DFT results

The band of the bend of OH bonded to Si (3 modes per cell) at the reacting site after the step O-H* + Mo(NMe2)4 → O-Mo(NMe2)3* + HNMe2 on hydroxylated α-cristobalite SiO<sub>2</sub>(101) (single silanols, 4.9 OH/nm²) (lateral cell size 1.6 nm²) was studied in PBEsol (remark: not checked against measurements; the product may have lower forms), where its infrared intensity (per cell, field normal to the surface) equals 38 km/mol.